elemental ruthenium in P63/mmc, no. 194, Ag substituting for Ru at the I2 intrinsic stacking fault on (0001); DFT (r2SCAN) (remark: this method missed its lab check; the reference site may not be converged); Δγ per 1% of sites (dilute random solution estimate): -31.9 mJ/m²